Calculated properties

Compound & Case & Theory & Remark & Density of states within about 0.2 eV of the Fermi level [states/eV per atom] \\
\hline
rhombohedral Sb & +1.5% biaxial strain in the (0001) plane & DFT-LDA & doubtful & 0.085 \\
ordered ReS1.5Se0.5 & 2D sheet & r²SCAN & - & 0.246 \\